- elementary step SiH2Cl2* + * → SiH2Cl* + Cl* on W(110): rev-vdW-DF2 (remark: this method missed its lab check; it probably has a faster way to split) activation barrier from the adsorbed reactant 0.03 eV, energy of the transition state relative to the gas-phase reactant -2.71 eV
- reaction Al(iPr-amd)I* → Al(iPr-amd)* + I* on Al-terminated θ-CuAl2(001), iPr-amd: N,N'-diisopropylacetamidinate: rev-vdW-DF2 (remark: this method missed its lab check) activation barrier from the adsorbed reactant 0.34 eV
- reaction Ru(tmm)(CO)3* → Ru(tmm)(CO)2* + CO* on Ru(0001), tmm: trimethylenemethane: rev-vdW-DF2 (remark: this method missed its lab check; the saddle is mainly another motion than the bond's breaking) activation barrier from the adsorbed reactant 0.26 eV, energy of the transition state relative to the gas-phase reactant -3.14 eV
- the reaction CO* → C* + O* on Mo(110) precovered with 8.9 C per nm², 1.12 nm² cell: optB88-vdW//rev-vdW-DF2 (remark: the same calculation in rev-vdW-DF2 missed its lab check on clean surfaces' barriers; the surface itself rearranges; the layer rearranges into a higher form than its reference, and a lower one may exist; the layer has a lower arrangement that the search missed; may include a further rebuilding of the surface) activation barrier from the adsorbed reactant 0.73 eV, reverse activation barrier from the separately adsorbed products 2.43 eV
- elementary step CH3O* + * → HCHO* + H* on Ir(111): optB88-vdW//rev-vdW-DF2 (remark: the same calculation in rev-vdW-DF2 missed its lab check) activation barrier from the adsorbed reactant 0.33 eV
- the reaction Ti(N(CH3)2)2(Cp)* → Ti(N(CH3)2)(Cp)* + N(CH3)2* on Si-terminated C54-TiSi2(111): RPBE//rev-vdW-DF2 activation barrier from the adsorbed reactant 0.15 eV
- Ti(NH)F2* → TiNF2* + H* on N/Ti-terminated TiN(100): r2SCAN+rVV10//rev-vdW-DF2 (remark: the same calculation in rev-vdW-DF2 missed its lab check) activation barrier from the adsorbed reactant 1.16 eV
- HCOOH(ad) → HCOO(ad) + H(ad) on Cp/Rh(111) (Cp precoverage 1.9 × 10¹⁴ cm⁻²), in-plane cell area 1.57 nm²: RPBE//rev-vdW-DF2 (remark: an adsorbed state may be short-lived) activation barrier from the adsorbed reactant 0.27 eV
- the reaction CH2C(CH2)N* → CH2CN* + CH2* on Ni-terminated δ-Ni2Si(100) (axes b < a < c): optB88-vdW//rev-vdW-DF2 (remark: the same calculation in rev-vdW-DF2 missed its lab check) activation barrier from the adsorbed reactant 1.42 eV
- cleavage of oxygen from surface-bound OSiO, with SiO and O both staying adsorbed, on NiSi2(111) terminated by silicon: optB88-vdW//rev-vdW-DF2 (remark: the same calculation in rev-vdW-DF2 missed its lab check) activation barrier from the adsorbed reactant 1.82 eV
- CH2* → CH* + H* on Al/Ni-terminated NiAl(110): r2SCAN+rVV10//rev-vdW-DF2 (remark: the same calculation in rev-vdW-DF2 missed its lab check) activation barrier from the adsorbed reactant 0.27 eV
- reaction Ti(C2H5)Br3* → TiBr3* + C2H5* on Al-terminated γ-TiAl(110): optB88-vdW//rev-vdW-DF2 (remark: the same calculation in rev-vdW-DF2 missed its lab check) activation barrier from the adsorbed reactant 0.69 eV